With r2SCAN+rVV10, we obtain for KOH·4H2O (space group P21/c) a theoretical density of 1.62 g/cm3, an energy relative to competing phases of -4 meV per atom and a cohesive energy of 3.60 eV atom⁻¹. With r²SCAN, we obtain for LaMn<sub>2</sub>SiC (space group Cmcm, no. 63) a theoretical density of 6.00 g/cm3, an energy relative to competing phases of 41 meV per atom, a cohesive energy of 4.93 eV atom⁻¹ and a density of states at the Fermi level of 0.40 per eV per atom. Calculations on Ta<sub>2</sub>Be<sub>2</sub>C<sub>3</sub> (space group R-3m, no. 166) with r²SCAN yield a theoretical density of 10.57 g/cm3, an energy relative to competing phases of 24 meV per atom, a cohesive energy of 7.11 eV atom⁻¹ and a density of states at the Fermi level of 0.16 per eV per atom. With r2SCAN+rVV10, we obtain for MnTe2 (space group Pnnm) a theoretical density of 6.20 g/cm3, an energy relative to competing phases of 35 meV per atom, a cohesive energy of 3.20 eV atom⁻¹ and a density of states at the Fermi level of 0.22 per eV per atom. Experimentally, MnTe2 (Pa-3) has a density of 6.15 g/cm³ (from lattice constant). With r2SCAN+D4, we obtain for GeBr<sub>2</sub>Cl (space group C2/m, no. 12) a theoretical density of 3.27 g/cm3 and an energy relative to competing phases of 4 meV per atom. With GGA-PBE, we obtain for CaCoRu<sub>2</sub>B<sub>2</sub> (space group Cmmm, no. 65) a theoretical density of 7.15 g/cm3, an energy relative to competing phases of 16 meV per atom, a cohesive energy of 5.76 eV atom⁻¹ and a density of states at the Fermi level of 0.74 per eV per atom. With r2SCAN+rVV10, we obtain for YbBrCl (space group Pnma, no. 62) a theoretical density of 6.74 g/cm3, an energy relative to competing phases of 4 meV per atom and a cohesive energy of 4.11 eV atom⁻¹. With r2SCAN+rVV10, we obtain for CdSi<sub>4</sub>P<sub>4</sub>Cl<sub>2</sub> (space group P6<sub>3</sub>mc, no. 186) a theoretical density of 2.94 g/cm3, an energy relative to competing phases of 25 meV per atom and a cohesive energy of 3.89 eV atom⁻¹. Calculations on La<sub>2</sub>CrO<sub>4</sub> (space group I4/mmm, no. 139) with r2SCAN+U yield a theoretical density of 6.37 g/cm3 and an energy relative to competing phases of 63 meV per atom. With r2SCAN+rVV10, we obtain for ReP<sub>2</sub>H<sub>8</sub>I<sub>6</sub> (space group Fm-3m, no. 225) a theoretical density of 4.41 g/cm3, an energy relative to competing phases of 13 meV per atom and a cohesive energy of 2.60 eV atom⁻¹. Calculations on CuAlSi<sub>2</sub>N<sub>4</sub> (space group Pc, no. 7) with r²SCAN yield a theoretical density of 4.26 g/cm3, an energy relative to competing phases of 85 meV per atom and a cohesive energy of 5.57 eV atom⁻¹. Calculations on Ba<sub>4</sub>Fe<sub>3</sub>CrO<sub>8</sub> (space group P4/mmm, no. 123) with r²SCAN yield a theoretical density of 5.98 g/cm3, a cohesive energy of 5.22 eV atom⁻¹ and a density of states at the Fermi level of 0.038 per eV per atom. Calculations on orthorhombic NaClO<sub>4</sub> with r²SCAN yield a theoretical density of 2.57 g/cm3, an energy relative to competing phases of 66 meV per atom and a cohesive energy of 2.94 eV atom⁻¹. In experiments on it, the density is 2.5 g/cm³ (orthorhombic, single crystal) and the cohesive energy is 2.818 eV per atom. Calculations on tetragonal CsN<sub>3</sub> with r2SCAN+rVV10 yield a theoretical density of 3.46 g/cm3, an energy relative to competing phases of -21 meV per atom and a cohesive energy of 4.04 eV atom⁻¹. In the lab, CsN3 (I4/mcm) shows a density of 3.5 g/cm³ (approximate). With r²SCAN, we obtain for La5Pb3 (space group P63/mcm) a theoretical density of 7.68 g/cm3, an energy relative to competing phases of -7 meV per atom, a cohesive energy of 4.26 eV atom⁻¹ and a density of states at the Fermi level of 0.51 per eV per atom. With r2SCAN+rVV10, we obtain for BaLu<sub>2</sub>S<sub>4</sub> (space group Cmcm, no. 63) a theoretical density of 6.00 g/cm3, an energy relative to competing phases of 34 meV per atom and a cohesive energy of 5.81 eV atom⁻¹. In the lab, BaLu2S4 (CaFe2O4 type, Pnma) shows a density of 5.99 g/cm³ (X-ray density). With r²SCAN, we obtain for Zr2NiZnB2 (space group Amm2) a theoretical density of 7.03 g/cm3, a cohesive energy of 5.63 eV atom⁻¹ and a density of states at the Fermi level of 0.35 per eV per atom. Calculations on GdScBe<sub>2</sub>Si<sub>2</sub> (space group P-3m1, no. 164) with r²SCAN yield a theoretical density of 4.64 g/cm3, an energy relative to competing phases of 9 meV per atom, a cohesive energy of 4.80 eV atom⁻¹ and a density of states at the Fermi level of 0.47 per eV per atom. Calculations on KOH (space group Cmc21) with r2SCAN+rVV10 yield a theoretical density of 2.35 g/cm3, an energy relative to competing phases of -185 meV per atom and a cohesive energy of 3.52 eV atom⁻¹. Experimentally, KOH (P21/m) has a cohesive energy of 980.82 kJ/mol, or 3.3885 eV per atom (enthalpy of atomisation at 298.15 K). Experimentally, KOH (α, P21/m) has a density of 2.12 g/cm³ (298 K). With r2SCAN+rVV10, we obtain for HfBr<sub>2</sub>F (space group C2/m, no. 12) a theoretical density of 6.00 g/cm3, an energy relative to competing phases of 22 meV per atom and a cohesive energy of 4.90 eV atom⁻¹. Calculations on Sr<sub>3</sub>Bi<sub>2</sub>Fe<sub>2</sub>O<sub>9</sub> (space group C2/m, no. 12) with r2SCAN+U yield a theoretical density of 6.49 g/cm3, an energy relative to competing phases of 53 meV per atom and a density of states at the Fermi level of 0.10 per eV per atom. Calculations on U5IrSb3 (space group P63/mcm) with GGA-PBE yield a theoretical density of 13.02 g/cm3, an energy relative to competing phases of 29 meV per atom, a cohesive energy of 5.45 eV atom⁻¹ and a density of states at the Fermi level of 2.86 per eV per atom. Calculations on YTh<sub>2</sub>Mg<sub>3</sub> (space group P-3m1, no. 164) with r²SCAN yield a theoretical density of 6.16 g/cm3, an energy relative to competing phases of 80 meV per atom, a cohesive energy of 3.51 eV atom⁻¹ and a density of states at the Fermi level of 0.79 per eV per atom. With GGA-PBE, we obtain for LiAgMgS<sub>2</sub> (space group Pbcn, no. 60) a theoretical density of 3.08 g/cm3 and a cohesive energy of 3.29 eV atom⁻¹. With GGA-PBE, we obtain for LiPd (space group Fd-3m, no. 227) a theoretical density of 6.40 g/cm3, an energy relative to competing phases of 105 meV per atom, a cohesive energy of 2.99 eV atom⁻¹ and a density of states at the Fermi level of 0.45 per eV per atom. Calculations on LaAuSb<sub>2</sub> (space group P4/nmm, no. 129) with r²SCAN yield a theoretical density of 9.07 g/cm3, an energy relative to competing phases of 39 meV per atom, a cohesive energy of 3.98 eV atom⁻¹ and a density of states at the Fermi level of 0.24 per eV per atom. Calculations on pyrochlore La<sub>2</sub>Hf<sub>2</sub>O<sub>7</sub> with r²SCAN yield a theoretical density of 7.93 g/cm3, an energy relative to competing phases of -70 meV per atom and a cohesive energy of 7.53 eV atom⁻¹. As measured, La2Hf2O7 (Fd-3m) has a density of 7.84 g/cm³ (pyrochlore). Calculations on VNi<sub>8</sub>Ga (space group P4/m, no. 83) with r2SCAN+rVV10 yield a theoretical density of 9.11 g/cm3, a cohesive energy of 4.88 eV atom⁻¹ and a density of states at the Fermi level of 0.955 per eV per atom. With r2SCAN+U, we obtain for Sm2MnSbO7 (space group Imma) a theoretical density of 7.02 g/cm3 and an energy relative to competing phases of 12 meV per atom. Calculations on Th<sub>2</sub>Pt<sub>2</sub>In (space group P4/mbm, no. 127) with r²SCAN yield a theoretical density of 13.35 g/cm3, an energy relative to competing phases of -29 meV per atom, a cohesive energy of 6.33 eV atom⁻¹ and a density of states at the Fermi level of 0.63 per eV per atom. Calculations on wolframite-type MnMoO<sub>4</sub> with r²SCAN yield a theoretical density of 5.32 g/cm3 and a cohesive energy of 5.53 eV atom⁻¹. Measurements on MnMoO4 (C2/m) find a density of 4.05 g/cm³. With r²SCAN, we obtain for NiAlO<sub>2</sub> (space group P6<sub>3</sub>/mmc, no. 194) a theoretical density of 5.03 g/cm3, an energy relative to competing phases of 124 meV per atom, a cohesive energy of 5.72 eV atom⁻¹ and a density of states at the Fermi level of 0.21 per eV per atom.